DFT results

Q: What does DFT (PBEsol) give for ThTlLiSe₃ in Cmcm?
A: The atomic volume is 27.1 Å^3/atom.

Task: estimate the HSE12s result for hcp Al in P63/mmc.
Answer: density of electronic states g(E) within roughly 0.2 eV on either side of the Fermi level 0.362 states/eV per atom and mean Fermi velocity ⟨vF⟩ 16.67 10⁵ m/s

Q: What does PET-OMat-S (machine-learned potential) give for Ti₆NbWFe₄ in I4/mmm?
A: The atomic volume is 14.3 Å^3/atom.

Q: What does r2SCAN-L give for LaMn₂Si₂N in Cmmm?
A: The density of electronic states g(E) within roughly 0.4 eV on either side of the Fermi level is 0.560 states/eV per atom and the largest on-site spin moment is 2.304 μ_B.